With rev-vdW-DF2//r2SCAN+rVV10, we obtain for CO2 on mono-H-terminated Si(100)-(2×1), both dimer atoms carrying one H each (molecularly adsorbed at 0.85 per nm²) (remark: not checked against measurements; at best metastable, as a reacted form is lower in r2SCAN+rVV10) an adsorption energy (negative if bound) of -0.15 eV.

Calculations on SiH3Cl adsorbed at the fluorinated (-111) face of monoclinic HfO2, 18.3 F per square nanometre (molecularly adsorbed at 0.76 per nm²) with rev-vdW-DF2//r2SCAN+rVV10 (remark: not checked against measurements; the surface is metastable, as it has a lower form) yield an adsorption energy (negative if bound) of -0.33 eV.